compound & functional & remark & result \\
\hline
the reaction CH3CH2CH3* → CH3CH2CH2* + H* on Ru(0001) & r2SCAN+rVV10//rev-vdW-DF2 & the same calculation in rev-vdW-DF2 missed its lab check & activation energy from the adsorbed reactant 0.62 eV; transition-state energy referenced to the vapour-phase reactant 0.09 eV \\
CCHCH(O)CCC* → CCCCHO* + CHC* on Mo(110) & r2SCAN+rVV10//rev-vdW-DF2 & the same calculation in rev-vdW-DF2 missed its lab check & activation energy from the adsorbed reactant 0.36 eV \\